First-principles data

At the rVV10 level, Ta3ReSe8 in No. 44 shows a D(E) averaged from about 0.4 eV below to about 0.4 eV above EF of 0.407 states/eV per atom.
At the HSE06+D3(BJ) level, the neutral F interstitial (F(i)) in TiMoS2Se2 in No. 156 (cell size N_atoms = 24) (remark: doubtful: the cell, or its vacuum, may be too small for this result) shows a D(E) averaged from about 0.4 eV below to about 0.4 eV above EF of 0.137 states/eV per atom.
According to r²SCAN, L12 TiCo3 in Pm-3m (remark: doubtful) has a D(E) averaged from about 0.4 eV below to about 0.4 eV above EF of 0.734 states/eV per atom, a spin polarization around the Fermi energy of -89.67 % and a maximum local spin moment of 1.341 μB.
At the HSE06 level, Pd6AgBi in No. 123 shows a D(E) averaged from about 0.4 eV below to about 0.4 eV above EF of 0.479 states/eV per atom.
According to r²SCAN, a neutral Ti vacancy defect (VTi) (next to 2 Ag, 7 Cu and 3 Ti) in Ti3AgCu4 in No. 25 (cell size N_atoms = 32) has a D(E) averaged from about 0.4 eV below to about 0.4 eV above EF of 0.789 states/eV per atom.
At the HSE06 level, Ni substituting for Pt in A15 Mo3Pt in Pm-3n (1 in 8) shows a D(E) averaged from about 0.4 eV below to about 0.4 eV above EF of 0.771 states/eV per atom.
According to HSE06, Ti6C2N in No. 136 has a D(E) averaged from about 0.4 eV below to about 0.4 eV above EF of 0.410 states/eV per atom.
At the r²SCAN level, Y5Ge6 in No. 65 shows a D(E) averaged from about 0.4 eV below to about 0.4 eV above EF of 0.414 states/eV per atom.
At the r²SCAN level, Ag3Zn4Al4 in No. 2 shows a D(E) averaged from about 0.4 eV below to about 0.4 eV above EF of 0.286 states/eV per atom.
At the PBEsol level, a neutral N vacancy defect (VN) in Hf4ZnInN2 in No. 187 (cell size N_atoms = 32) shows a D(E) averaged from about 0.4 eV below to about 0.4 eV above EF of 0.446 states/eV per atom.
According to PBEsol, a Fe-on-Ru substitution (FeRu) in skutterudite BaRu4Sb12 (on 1 of 8 sublattice sites) has a D(E) averaged from about 0.4 eV below to about 0.4 eV above EF of 0.604 states/eV per atom, a spin polarization around the Fermi energy of -11.80 %, a total spin magnetic moment of the cell of 1.089 μB and a maximum local spin moment of 0.974 μB.
At the r2SCAN+SOC level, Pt substituting for Ru in VRuCoSi3 in R3m (1 in 4) shows a D(E) averaged from about 0.4 eV below to about 0.4 eV above EF of 0.567 states/eV per atom.
According to r2SCAN+SOC, Mg2ScAu4Al in No. 166 has a D(E) averaged from about 0.4 eV below to about 0.4 eV above EF of 0.344 states/eV per atom.
At the rev-vdW-DF2 level, a Pd-on-Pt substitution (PdPt) (next to 6 Al and 3 Zr) in ZrPtAl in No. 190 (on 1 of 12 sublattice sites) shows a D(E) averaged from about 0.4 eV below to about 0.4 eV above EF of 0.464 states/eV per atom.
According to HSE06, an Au-on-Co substitution (AuCo) in Co2AlSi2 in No. 164 (on 1 of 12 sublattice sites) has a D(E) averaged from about 0.4 eV below to about 0.4 eV above EF of 0.177 states/eV per atom.
According to optB88-vdW, CrPd2Au in No. 123 has a D(E) averaged from about 0.4 eV below to about 0.4 eV above EF of 0.944 states/eV per atom, a spin polarization around the Fermi energy of 66.29 % and a maximum local spin moment of 3.279 μB.
At the HSE06 level, a Mo-on-Hf substitution (MoHf) in MgHfBi in No. 139 (on 1 of 10 sublattice sites) shows a D(E) averaged from about 0.4 eV below to about 0.4 eV above EF of 0.346 states/eV per atom.
At the HSE06 level, Hf substituting for Sc in Sc3RuAl3Sn2 in P-62m (1 in 9) shows a D(E) averaged from about 0.4 eV below to about 0.4 eV above EF of 0.207 states/eV per atom.
According to PBEsol, Pt4CuAgGa2 in No. 65 has a D(E) averaged from about 0.4 eV below to about 0.4 eV above EF of 0.263 states/eV per atom and a mixing enthalpy with respect to I4/mmm Pt2CuGa and I4/mmm Pt2AgGa of 10.98 meV per atom.
According to PBEsol, a P-on-C substitution (PC) (site 5 of 5) in Si6C5Ge in No. 6 (dopant: P, 20%) has a D(E) averaged from about 0.4 eV below to about 0.4 eV above EF of 0.158 states/eV per atom.
According to BEEF-vdW, a neutral Ge vacancy (site 6 of 6) in Ge6SiC in P1 (32-atom cell) has a D(E) averaged from about 0.4 eV below to about 0.4 eV above EF of 0.232 states/eV per atom.
According to r2SCAN+SOC, Ta4AlSi in No. 97 has a D(E) averaged from about 0.4 eV below to about 0.4 eV above EF of 0.540 states/eV per atom.
According to SG4, a Ga-on-Ge substitution (GaGe) in Ti4Co7Ge6 in No. 229 (on 1 of 12 sublattice sites) has a D(E) averaged from about 0.4 eV below to about 0.4 eV above EF of 0.719 states/eV per atom.
According to TASK, neutral Se on the Ti site (SeTi) (3-fold site) in Ti5B2Se in No. 140 (cell size N_atoms = 32) has a D(E) averaged from about 0.4 eV below to about 0.4 eV above EF of 0.739 states/eV per atom.
At the r²SCAN level, AlFe26 in No. 225 shows a D(E) averaged from about 0.4 eV below to about 0.4 eV above EF of 0.814 states/eV per atom, a spin polarization around the Fermi energy of -68.43 % and a maximum local spin moment of 2.923 μB.
According to BEEF-vdW, a Pb-on-Pt substitution (Pb(Pt)) in A15 V3Pt in No. 223 (on 1 of 8 sublattice sites) has a D(E) averaged from about 0.4 eV below to about 0.4 eV above EF of 1.223 states/eV per atom.
According to HSE06, a Co-on-Ni substitution (CoNi) in Sc5Ni2Sn in No. 69 (on 1 of 8 sublattice sites) has a D(E) averaged from about 0.4 eV below to about 0.4 eV above EF of 0.682 states/eV per atom.
According to HSE06, Zn substituting for Ag (site 6 of 7) in Pd5Ag7Sn3Sb in Pm (1 in 14) has a D(E) averaged from about 0.4 eV below to about 0.4 eV above EF of 0.314 states/eV per atom.
According to TM, neutral Al on the Ti site (AlTi) in TiNbCo4Al2 in No. 115 (cell size N_atoms = 32) has a D(E) averaged from about 0.4 eV below to about 0.4 eV above EF of 0.769 states/eV per atom.
According to r²SCAN, Rh4InSe8 in No. 119 has a D(E) averaged from about 0.4 eV below to about 0.4 eV above EF of 0.563 states/eV per atom.
At the HISS level, La3PdAl3Si2 in No. 157 shows a D(E) averaged from about 0.4 eV below to about 0.4 eV above EF of 0.372 states/eV per atom.
At the r²SCAN level, Cu substituting for Ir (site 2 of 2) in Pu2Ir in P31m (1 in 9) shows a D(E) averaged from about 0.4 eV below to about 0.4 eV above EF of 1.960 states/eV per atom, a spin polarization around the Fermi energy of 69.48 %, a total spin magnetic moment of the cell of 101.8 μB and a maximum local spin moment of 5.453 μB.